With optB86b-vdW on r2SCAN geometries, we obtain for vacancy-mediated Mn diffusion in RuTi [Pm-3m] (Ru-site substitutional–vacancy pair, vacancy also on the Ru site) (remark: the same calculation in r2SCAN missed its lab check; an upper bound) an activation energy for diffusion with a frozen-in vacancy concentration of 4.08 eV.
Calculations on vacancy-mediated Zr diffusion in CNb [Fm-3m] (Nb-site substitutional–vacancy pair, vacancy also on the Nb site) with RPBE on r2SCAN geometries (remark: not checked against measurements; the ideal crystal is unstable in this method; activation energies built on it missed their lab check) yield a barrier to long-range 3D migration of 4.82 eV and a maximum saddle-point energy of the dopant-moving jumps, with the lowest dopant–vacancy pair as zero of 4.81 eV.
With r2SCAN+rVV10, we obtain for the band of the Si-H stretch of SiH3 bonded to O (the highest in wavenumber of 3 such; one mode per cell) at the reacting site before the step O-H* + O-SiH3* → (O)2SiH2* + H2 (earlier: SiH3(NiPr2) binds at O-H and loses NiPr2 as HNiPr2) on InGaZnO4 (amorphous, surface OH: 6.9 nm⁻²) (cell covering 1.2 square nanometres) (remark: not checked against measurements; one small patch, and a learned potential made the glass) a per-cell infrared absorption intensity for light polarized normal to the surface of 35 km/mol.
Calculations on an Y–C defect pair (Y_Hf–C_O) in ordered Hf0.5Zr0.5O2 [Pc] (polar orthorhombic phase, Hf and Zr in alternate (001) planes, charge 0, spin 1/2, on the O site with 2 Hf and 2 Zr at a mean 2.19 Å, about C1 symmetry, nucleus: C with 1 O at 1.43 Å, 2 Zr at 2.22 to 2.25 Å, 1 Hf at 2.41 Å and 1 Y at 2.61 Å, part of the defect and with the most spin) with HSE06 (remark: this charge is never the stable one) yield a smallest-magnitude principal value of the ¹³C hyperfine tensor of -1.07 MHz, an intermediate-magnitude principal value of the ¹³C hyperfine tensor of -6.83 MHz, a largest-magnitude principal value of the ¹³C hyperfine tensor of 187 MHz and a core-polarization contribution to the ¹³C isotropic hyperfine coupling constant of -73.7 MHz.
With LAK on r2SCAN geometries, we obtain for an O atom (bonded to 1 Ga and 3 Zn at 1.88 to 2.10 Å) in amorphous oxide with a metal composition of In:Ga:Zn = 1:3:6 (undefected host, quenched structure no. 7) (remark: such values missed their lab check; a learned potential made the glass; the sign means little, as η is near 1) a ¹⁷O QCC (C_Q) of -1.77 MHz.
Calculations on Si on C's site next to interstitial O in 4H-SiC [P63mc] (on the quasi-cubic site of C, net spin 1 μB at charge +3 and 0 μB at charge +2) with HSE06 (remark: one charge is never the lowest (negative U); such values missed their lab check) yield a ΔE_rel at q = +3, initial geometry q = +2 of 0.49 eV, a mean number of phonons emitted (Huang–Rhys factor) on relaxing in charge state +3 from the charge +2 geometry of 10, a ħΩ (charge +3, +3/+2 configuration coordinate) of 43 meV, a ΔE_rel at q = +2, initial geometry q = +3 of 0.54 eV, a mean number of phonons emitted (Huang–Rhys factor) on relaxing in charge state +2 from the charge +3 geometry of 11 and a ħΩ (charge +2, +3/+2 configuration coordinate) of 45 meV.
With B3LYP-D4/C-PCM with no outer waters, we obtain for [Bi(C4H5O6)(H2O)7]²⁺(aq) (square antiprismatic, singlet, ligand bound by 1 carboxyl O, protonated at alcohol O ×2 and carboxyl O; ligand, in any protonation state: L-tartrate) a length of the O–H bond to the most positive H atom of 0.977 Å, a zero-point energy correction of 719.2 kJ mol⁻¹ and a number of atoms coordinated to Bi of 8.
With ωB97M-V/C-PCM//B3LYP-D4, we obtain for the hydrolytic breaking of the Si-Si bond by aqueous acid (H3O⁺) in silicon modeled as the cluster Si(SiH3)3-SiH3 (explicit solvation by 3 further H2O, 1 mol dm⁻³ etchant, direct mechanism involving no adduct, as an alternative to the lowest route found) (remark: this method missed its lab check; probably too high, as the hydronium must stay beside the bond) a ΔG‡(25 °C, largest rise from reactants or any earlier minimum) of 233.5 kJ mol⁻¹.
With ωB97X-D3(BJ), we obtain for gaseous Hf(N(CH3)2)3(NH2) a total dipole moment of 0.42 D.
With LAK on r2SCAN geometries, we obtain for a Zn atom (bonded to 4 O at 1.93 to 2.12 Å) in amorphous Ga-Zn oxide (Ga:Zn = 1:5) (defect-free, quenched sample 4) (remark: such values missed their lab check; a learned potential made the glass) a ⁶⁷Zn quadrupole coupling constant (C_Q) of 19.0 MHz.
Calculations on Be substituting for Ga in β-Ga2O3 (4-fold O-coordinated Ga site, mean distance 1.84 Å, total magnetic moment 1 μB for q = 0 and 0 μB for q = -1) with DD-r2SCAN (remark: the carrier changes its orbital on the way; the host also self-traps holes; such barriers missed their lab check, and real ones can be far lower) yield a Marcus barrier for hole capture in charge state -1 of 0.02 eV.
With r2SCAN-D4/SMD//B3LYP-D4, we obtain for the wet-etch reaction in which aqueous OH⁻ breaks the Si-Si bond of silicon modeled as a Si(OH)3-SiH(SiH3)2 cluster (associative attack at 1 molar etchant, with 3 more water molecules included explicitly) (remark: this method missed its lab check; in ωB97M-V/SMD it lies below a neighboring minimum, so is no barrier from that side) a Gibbs free energy ΔG at 25 °C of the second transition state, in which the Si–Si bond breaks, referenced to infinitely separated reactants of 7.7 kJ mol⁻¹.
With ωB97M-V with measured sublimation enthalpies and rev-vdW-DF2's formation energy of the solid, we obtain for the process that consumes TiI4(g) and 3 Si2H6(g) to deposit TiSi2(s) and evolve SiI4(g), 3 H2(g) and 3 SiH4(g) (remark: this method missed its lab check) an enthalpy of reaction at 298 K of -1.99 eV.
With r2SCAN molecular dynamics, we obtain for the recoil ejection of AlO from the surface of aluminum (111) (clean starting surface, added oxygen coverage 1.2 nm⁻²) (kick along the outward normal to the group AlO as a whole with ligands that it shared with its neighbours, which has 9 Al-Al and 2 O-Al bonds to the surface and whose Al lies 0.76 Å below the highest atom, 0.83 nm² cell at 0 K) (remark: this method missed its lab check on differences between elements' cohesive energies; the threshold for a recoil of one of its atoms alone could be quite different) an Eth for recoil ejection of 10.7 eV and a threshold recoil energy divided by the unrelaxed removal energy of 1.59.
With PBEsol on r2SCAN geometries, we obtain for vacancy-mediated Ca diffusion in NiSi2 [Fm-3m] (Si-site substitutional–vacancy pair, vacancy also on the Si site) (remark: the same calculation in r2SCAN missed its lab check) an activation energy for diffusion with a frozen-in vacancy concentration of 0.72 eV.
With ωB97M-V/SMD//B3LYP-D4, we obtain for the aqueous oxidation of the Si-H bond of Si(SiH3)(OH)2-H (a cluster model of silicon) by H2SO5 (3 further explicit waters, etchant at 1 mol/L, its parts already together, multistep oxidation) (remark: this method missed its lab check) an electronic complexation energy (reactant complex minus separated reactants) of -39.4 kJ mol⁻¹, an electronic energy of TS1 (Si–O bond formation and H transfer) relative to the separated reactants of 15.0 kJ mol⁻¹, an electronic energy of the adduct intermediate relative to the separated reactants of -16.8 kJ mol⁻¹, an electronic energy of the second transition state relative to the separated reactants (H-O forms, Si-H breaks, O-O breaks and 2 H transfers) of 49.5 kJ/mol and an electronic energy change from the isolated reactants to the product complex of -508.0 kJ mol⁻¹.
With r2SCAN ΔSCF on r2SCAN+rVV10 geometries, we obtain for a Cl atom (bonded to Al, and to Si of the surface; one of 2 alike) of intact adsorbed AlMeCl2 on (111)-oriented CoSi2 with a bare surface ending in the atomic planes Si, Co, Si (0.91 nm⁻² coverage) (remark: not checked against measurements; at best metastable, as a reacted form is lower) a core-level Cl 2p3/2 binding-energy shift (relative to Cl bonded to Al in gaseous AlMeCl2, after adding the adsorbate-free surface's work function) of -1.59 eV, an initial-state part of the Cl 2p3/2 shift (relative to Cl bonded to Al in gaseous AlMeCl2, after adding the adsorbate-free surface's work function) of 1.37 eV and a final-state (screening) part of the Cl 2p3/2 shift (relative to Cl bonded to Al in gaseous AlMeCl2, after adding the adsorbate-free surface's work function) of -2.96 eV.
With PBEsol + Landauer transport, we obtain for N at the Σ11 (332)[1-10] STGB in fcc Cu (at interstitial sites, 0.83 atoms nm⁻² of solute) (remark: the same calculation in r2SCAN missed its lab check on pure metals' clean boundaries; may not be converged) a ΔRA relative to the clean boundary of 0.095 fΩ m², an area-specific resistance of 0.277 fΩ m², a mean electron reflectance of 23.7 % and a Landauer–Büttiker conductance per unit area of 0.8559 ×10¹⁵ S/m².
With RPBE//r2SCAN+rVV10, we obtain for the reaction O-Al(NMe2)2* + H2O → O-Al(NMe2)(OH)* + HNMe2 (co-reactant's ligand exchange; following O-H* + Al(NMe2)3 → O-Al(NMe2)2* + HNMe2; the grafted Al is bonded to one O and one OH of the surface) on hydroxylated α-Al2O3(0001) surface with 15.3 nm⁻² of bridging OH (calculated in a cell of 1.37 square nanometers) (remark: r2SCAN+rVV10 missed its lab check on barriers) a ΔE‡ from an intermediate of 0.53 eV, a barrier height measured from the separated reactants of 0.10 eV, a reverse-direction barrier height, max rise from a minimum to a saddle of 0.66 eV and an overall activation energy (maximum energy increase from any state to any later state, including desorption) of 0.53 eV.
Calculations on the gas-phase addition MoO2(acac)2 + BCl3 → MoO(BCl2O)(acac)2Cl (acac: acetylacetonate) with ωB97M-V//ωB97X-D3(BJ) (remark: not checked against measurements) yield a ΔHTS (298 K, singlet, step 1 of 2, vs. separated reactants) of -8.6 kJ mol⁻¹.
With HISS, we obtain for a vacant O site with 2 additional H near the a-HfO2/a-SiO2 interface (model #2) (1.0 Å from interface 1 on the amorphous HfO2 side) (remark: one site in one model; shallow levels aren't counted; the passivant doesn't stay bonded at the defect; a nearby site is lower; a lower state of another sort isn't counted) a stable charge state at the a-HfO2 VBM of 4 e and a stable defect charge for the Fermi level at the bottom of the conduction band of amorphous HfO2 of 0.00 e.
With r2SCAN, we obtain for 3C-SiC (F-43m) with Be on 6.25% of the Si sites (3.0×10²¹ cm⁻³) (periodic array of neutral dopants, at the undoped r2SCAN lattice, site symmetry -43m, no spin-orbit coupling) (remark: not checked against measurements; another form is close in energy, and other methods may prefer it) a VBM energy of the doped crystal relative to the pristine VBM, after alignment at the host cores of 0.337 eV, an unfolded weight at the valence band edge Ev of 84 %, a percentage contribution of beryllium to the valence band maximum (VBM) of 4.5 %, a minority-spin VBM minus majority-spin VBM of 0.050 eV, a doping-induced conduction band edge shift (aligned at the host cores) of 0.313 eV and a retained spectral weight at the conduction band minimum (CBM) of 99 %.
Calculations on a F–Mg defect pair (F_i–Mg_Ga) in hexagonal GaN (charge -1, spin 1/2, about Cs symmetry, nucleus: Ga with 4 N at 1.95 to 1.96 Å, 2.7 Å from the atom with the most spin) with PBEsol on HSE06 geometries yield a ⁶⁹Ga quadrupole coupling constant of 4.56 MHz and an atomic spin population (Voronoi partitioning) of 0.001 electrons.
Calculations on the etch step (*Si)GeCl3 → *SiCl + GeCl2(g) (GeCl2 leaving; once the site has reacted with 2 Cl2) on (2×1) Si0.5Ge0.5(100) with one chlorine atom chemisorbed on each atom of the surface dimers (at the Ge that starts bonded to Cl at 2.18, Cl at 2.18, Cl at 2.20, Cl at 2.77 and Si at 2.53 Å, whose 2.18 Å bond breaks, whose 2.53 Å bond breaks, 1.22 nm² cell) with HSE06-D3(BJ)//r2SCAN+rVV10 with a ωB97M-V cluster correction (remark: not checked against measurements; includes the strain of a crowded layer; may include the relief of strain in an etched pit; one random arrangement of the alloy; other bonds change too) yield a reaction energy, products adsorbed (before desorption) of -0.69 eV.
Calculations on Se on Si's site next to Sn on Si's site in diamond cubic Si [Fd-3m] (in its lowest form at each charge) with HSE06 yield a change in charged-state formation energy at EF = VBM, q = +1, hydrostatic ΔV/V = -1.5% of 150 meV, a change in charged-state formation energy at EF = VBM, q = +1, hydrostatic ΔV/V = +1.5% of -148 meV, a ΔEf at -2% biaxial strain in the (001) plane, lowest-energy defect orientation, q = +1, EF = E_VBM of 313 meV, a ΔEf at +2% biaxial strain in the (001) plane, lowest-energy defect orientation, q = +1, EF = E_VBM of -114 meV, a formation energy at -1% strain under [110] uniaxial stress relative to the unstrained crystal, charge state +1, energetically most favourable orientation, Fermi level at the valence band maximum of 116 meV and a formation energy at +1% strain under [110] uniaxial stress relative to the unstrained crystal, charge state +1, energetically most favourable orientation, Fermi level at the valence band maximum of -40 meV.
With r2SCAN+rVV10//rev-vdW-DF2, we obtain for the reaction Ru(hfac)2(CO)2* → Ru(hfac)(CO)2* + hfac* on Ru(0001) precovered with 3.8 NH per nm² (1.59 nm² cell, hfac: hexafluoroacetylacetonate) (remark: the same calculation in rev-vdW-DF2 missed its lab check on clean surfaces' barriers; DFT didn't follow the whole path) an intrinsic activation energy of the surface step, from the adsorbed reactant of 0.77 eV.
With scalar-relativistic LDA, we obtain for an isolated pair of neutral Re and Ir atoms (lowest electronic state found, head-on collision, by centre-of-mass energy) (remark: not checked against measurements) a closest-approach distance at 300 eV of 0.993 Å, a closest-approach distance at 1000 eV of 0.767 Å and a closest-approach distance at 3000 eV of 0.583 Å.
Calculations on the metal atom (of those within 4 Å) whose 1s level changes most at interstitial H (charge +1) in amorphous oxide with a metal composition of In:Ga:Zn = 4:2:3 with LAK ΔSCF on r2SCAN geometries (remark: not checked against measurements; a learned potential made the glass; some sites aren't minima in HSE06; some sites include a lasting rearrangement of the glass) yield a 1-standard-deviation spread of the In 3d XPS chemical shift over the 10 sites at which that atom is indium of 0.30 eV.
With HSE06, we obtain for V_O near the Al2O3/Si(001) interface (Si(001)/a-Al2O3, lower interface (#2), 6.7 Å into the Al2O3, bonded to 3 Al) (remark: one site in one model; a lower structure may be missing; this method missed its lab check) a +2/+1 trap level above the silicon valence band edge of 0.78 eV, a depth of the (+2/+1) transition level below the Si conduction band edge of 0.34 eV, an ε(+2/+1) − E_VBM, a-Al2O3 of 3.67 eV and a thermodynamic transition level (+2/+1), energy below the conduction band minimum of amorphous Al2O3 of 1.77 eV.
With r2SCAN, we obtain for S_i migration in Pt [Fm-3m] (highest saddle point along the three-dimensional migration path, S with 5 Pt in its first coordination shell) (remark: run without spin, though r2SCAN would give the crystal moments) a shortest sulfur-platinum distance of 2.09 Å, a distance from S to the nearest ideal Pt lattice site of 1.55 Å and a S jump distance of 1.71 Å.
With LAK on r2SCAN geometries, we obtain for a Ga atom (bonded to 4 O at 1.80 to 1.87 Å) in amorphous oxide with a metal composition of In:Ga:Zn = 1:4:1 (undefected host, quenched structure no. 7) (remark: such values missed their lab check; a learned potential made the glass) a gallium-71 quadrupolar coupling C_Q of -18.2 MHz.
Calculations on the aqueous cleavage of the Si-O bond of Si(OH)2F-OSiH3 (a cluster model of SiO2) by HF2⁻ (2 further explicit waters, etchant at 1 mol/L, associative path) with PBE0-D3(BJ)/SMD//B3LYP-D4 (remark: this method missed its lab check) yield a Gibbs free energy of association of the separated reactants into the reactant complex at 25 °C of 1.8 kJ mol⁻¹, a relative Gibbs energy of TS1 (Si-F formation, 25 °C, separated reactants taken as zero) of 26.5 kJ mol⁻¹, a Gibbs energy change from the separated reactants to the first intermediate (adduct) at 25 °C of 11.9 kJ mol⁻¹, a relative free energy at 25 °C of the adduct formed as the second intermediate, with the sum of the isolated reactants set to zero of 31.0 kJ mol⁻¹ and a Gibbs free energy change from the separated reactants to the product complex at 25 °C of 0.3 kJ mol⁻¹.